Simulation summary

amorphous SiO2 bearing 4.1 fluorine atoms per square nanometer, C atom (bonded to 2 H and 2 C) of intact adsorbed (3-aminopropyl)triethoxysilane, coverage 0.69 per nm²; r²SCAN on r²SCAN+rVV10 geometries (remark: one small patch, and a learned potential made the glass; the surface is metastable, as it has a lower form); Q_Bader of C (ground state): 0.06 e; C Bader charge (core-hole state, incl. hole charge): -1.10 e; increase in the adsorbate's Bader electron population with the core hole (an overestimate of the charge transfer): 0.08